Calculated properties

V3Ru2Fe2, film with its surfaces parallel to the (0001) planes, film thickness ~12 Å, plane indexed on the ordered lattice by PBEsol+DMFT => largest lasting moment of a d shell in the paramagnet 1.195 μB, largest instantaneous moment of a d shell 2.089 μB, mass enhancement of the quasiparticles 1.974
copper metasilicate [Pmma], Sn_Si defect, 25% Sn-doped by PBEsol+DMFT (remark: not the ground state) => largest lasting moment of a d shell in the paramagnet 0.860 μB, largest instantaneous moment of a d shell 0.939 μB
LaRhNiSnSb [P4/nmm] by PBEsol+DMFT => largest lasting moment of a d shell in the paramagnet 0.144 μB, largest instantaneous moment of a d shell 1.178 μB, mass enhancement of the quasiparticles 1.153
CuCoCr4S8 [F-43m], V_S^× defect (next to 3 Cr and 1 Cu), supercell of 28 atoms by PBEsol+DMFT => largest lasting moment of a d shell in the paramagnet 3.227 μB, largest instantaneous moment of a d shell 3.458 μB
Y2Ni4AlSi3 [P-4m2] by PBEsol+DMFT => largest lasting moment of a d shell in the paramagnet 0.087 μB, largest instantaneous moment of a d shell 1.001 μB
(001) V2Pd5 surface [C2/c], t_film = 3.5 Å by PBEsol+DMFT => largest lasting moment of a d shell in the paramagnet 2.355 μB, largest instantaneous moment of a d shell 2.792 μB
full-Heusler MnCo2Sn, Sb_Mn defect, 1 out of 8 by PBEsol+DMFT => largest lasting moment of a d shell in the paramagnet 3.565 μB, largest instantaneous moment of a d shell 3.712 μB
YFeIrSi2 [I-4m2] by PBEsol+DMFT => largest lasting moment of a d shell in the paramagnet 0.229 μB, largest instantaneous moment of a d shell 1.692 μB, mass enhancement of the quasiparticles 1.236
(100) HfCoPt2 surface [I4/mmm], t_film = 3.9 Å by PBEsol+DMFT => largest lasting moment of a d shell in the paramagnet 0.929 μB, largest instantaneous moment of a d shell 1.656 μB, mass enhancement of the quasiparticles 2.186
β-Nb2C [P-31m] by PBEsol+DMFT => largest lasting moment of a d shell in the paramagnet 0.047 μB, largest instantaneous moment of a d shell 1.692 μB, mass enhancement of the quasiparticles 1.087
(100) FeRh2Ge surface [I4/mmm], t_film = 7.9 Å by PBEsol+DMFT => largest lasting moment of a d shell in the paramagnet 2.897 μB, largest instantaneous moment of a d shell 3.012 μB
(100) LaMnFeSi2 surface [I-4m2], t_film = 7.9 Å by PBEsol+DMFT => largest lasting moment of a d shell in the paramagnet 3.221 μB, largest instantaneous moment of a d shell 3.421 μB